| crystal | case | theory | minimum H(molecule)–Zr(surface) distance [Å] | Bader net charge of the adsorbate [e] |
|---|---|---|---|---|
| hydroxylated monoclinic ZrO2(-111), with 4.5 bridging OH per nm², carrying the product of O-H* + Ru(PhEt)(Et-chd) → O-Ru(PhEt)(Et-chd·H)* | H2 adsorbed, 1.33 nm² cell | r²SCAN+rVV10 | 2.60 | 0.00 |